Simulation summary

β-Zn2P2O7 [C2/m] | HSE06 | calculated E$_{g}$ (direct) 6.53 eV
CrO$_{2}$ [Pnma] | r2SCAN+U | calculated band gap 0.00 eV
sarcopside Fe3(PO4)2 [P21/c] | r2SCAN+U | calculated E$_{g}$ (direct) 3.25 eV
Cs2NaSb [Cmcm] | derived from AFQMC on cohesion (with the RPA's size correction) | correlation part of the cohesive energy 1.05 eV per atom
fresnoite-type K$_{2}$V$_{3}$O$_{8}$ | r2SCAN+U | E$_{form}$ -2.46 eV per atom
AlSiS [R$\bar{3}$m] | r²SCAN | magnetic moment 0.00 Bohr magnetons per atom
MnFe$_{3}$Al$_{4}$ [I4/mmm] | r²SCAN | cell volume per atom 12.8 Å^3/atom
B20 CoSi [P2$_{1}$3] | the RPA on the volume (on r2SCAN's orbitals) | RPA atomic volume 10.98 Å^3/atom
LaCu3Ni4O12 [Im-3] | r²SCAN | magnetic moment 0.20 Bohr magnetons per atom
SrBiMnFeO$_{6}$ [R3] | r2SCAN, by a search for non-collinear orders | M$_{tot}$ (noncollinear) 0.00 μB per formula unit
half-Heusler ZrIrAs, (110) facet | r²SCAN | surface formation energy 1.81 J/m²
Ni$_{5}$GaAs [P4/mmm] | r²SCAN | ρ$_{calc}$ 8.73 g/cc | decomposition energy (negative if stable) -18 meV atom⁻¹ | E$_{coh}$ 4.42 eV per atom | density of states at the Fermi energy 0.15 per eV per atom
TaZn3 [Pm-3m], (311) surface | r²SCAN | surface formation energy 2.25 J/m²
Zn$_{2}$CrN$_{3}$ [Cmc2$_{1}$] | r²SCAN | ρ$_{calc}$ 5.51 g/cc | decomposition energy (negative if stable) 42 meV atom⁻¹ | E$_{coh}$ 3.76 eV per atom | density of states at the Fermi energy 0.16 per eV per atom
Fe6Ge5 [C2/m], (20-1) surface | r²SCAN | surface formation energy 1.24 J/m²
CsCrV$_{2}$O$_{7}$ [P2/c] | HSE06 | bipolar energy splitting 0.13 eV
Ti$_{2}$Ge [P$\bar{6}$2m] | r2SCAN+DMFT at 600 K with a fixed double counting, paramagnetic | energy gap from paramagnetic DMFT 0.0 eV | mass enhancement m*/m from DFT+DMFT 1.20 | DMFT electronic specific heat coefficient per formula unit 4.5 mJ/(mol K²) | largest equal-time local moment along one axis in DMFT 1.62 μB | largest PM-state long-lived site magnetic moment along one axis calculated with DMFT 0.13 μB
As2Se5 [Fdd2] | r2SCAN+rVV10 | E$_{form}$ -0.04 eV per atom
orthorhombic CaHfO$_{3}$ [Pnma], (101) facet | r²SCAN | surface formation energy 1.42 J/m²
half-Heusler TiFeSb, (331) facet | r²SCAN | surface formation energy 1.61 J/m²
Ni2O(SO4) [I41/amd] | r2SCAN+U | cell volume per atom 10.9 Å^3/atom
DyNiZn [P-62m] | r²SCAN | G-modulus 34 GPa | modulus of elasticity 91 GPa
Fe6Al2B [P-62m] | r²SCAN | G-modulus 73 GPa | modulus of elasticity 190 GPa
1:2 ordered perovskite Ba$_{3}$CaTa$_{2}$O$_{9}$ | derived from the RPA on formation and cohesion (on r2SCAN's orbitals) | ΔE$_{f}$ per O atom (RPA) -5.56 eV